{"compound": "ZnO grown in a hydrogen ambient (10^0 bar, 400 °C, anion share 0.98) with Li at a doping level of 10^20.7 cm⁻³ and given a post-growth anneal at 400 °C", "method": "r2SCAN", "remark": "hydrogen from H2 or its compound with the anion, whichever gives it the lower chemical potential", "electronic chemical potential μ_e at T = 300 K [eV]": 0.0188, "log₁₀(solubility/cm⁻³)": 19.80, "dopant chemical potential relative to saturation [eV]": 0.185}